Computed values

formula & symmetry & functional & max. AM spin splitting [eV] & mean altermagnetic band splitting [eV] & stabilization energy of the best altermagnetic state over the best non-altermagnetic state [meV per magnetic atom] \\
\hline
CsCuVF6 & C2/c & r²SCAN+U & 0.28 & 0.037 & 4.4 \\
V$_4$OF$_6$ & P4/mmm & r²SCAN+U & 0.70 & 0.273 & 3.3 \\
double perovskite OsYSr$_2$O$_6$ & - & DFT (r2SCAN) & 0.05 & 0.010 & 0.7 \\
Sr4Cu3ScO8 & P4/mnc & DFT (r2SCAN) & 0.28 & 0.066 & -1.1 \\